First-principles data

Q: What does hybrid DFT (HSE06) give for O on N's site next to interstitial H in Si2N2O [Cmc21] (charge +1, spin 1/2, about C1 symmetry, nucleus: Si with 1 O at 1.62 Å and 3 N at 1.72 to 1.73 Å, 2.85 Å from the atom with the most spin) (remark: this charge is never the stable one)?
A: The site spin magnetisation (Voronoi-cell integration) is -0.001 electrons, the net p-electron spin within the atom's projector augmented-wave sphere is -0.001 electrons and the Nd↑ − Nd↓ in the atom's PAW sphere is -0.001 electrons.